Calculations on KFe3(SeO4)2(OH)6 (R-3m) with r2SCAN+U yield an asymptotic Curie temperature of -447 K.
Calculations on monoclinic FeI2 (C2/m, monoclinic) with r2SCAN+U+rVV10 yield an asymptotic Curie temperature of -0.74 K. In experiments on FeI2 (P-3m1), the Curie-Weiss temperature is -23 K.
With r2SCAN+rVV10, we obtain for beta-ReCl4 (P2/c, monoclinic) an asymptotic Curie temperature of -244 K. When ReCl4 (phase not stated) is measured, the Curie-Weiss temperature is -108 K (fit over 220-300 K, magnetic susceptibility).
With r2SCAN+U+rVV10, we obtain for hexagonal RbMnBr3 (P6_3cm, hexagonal) an asymptotic Curie temperature of -98 K.